## hydrogen interstitial near the heterointerface of an amorphous Al2O3 film on amorphous SiO2, 0.7 Å into the amorphous SiO2 from interface 1, bonded to 1 O at charge +1, bonded to 2 Al at charge -1
HSE06 hybrid DFT results
remark: one site in one model; its depth differs with its charge; this method missed its lab check
E(+1/-1) − E_V, with E_V of amorphous Al2O3: 3.68 eV
E_C − E_t (+1/-1, a-Al2O3): 1.76 eV
E(+1/-1) − E_V, with E_V of amorphous SiO2: 4.20 eV
E_C − E_t (+1/-1, a-SiO2): 3.27 eV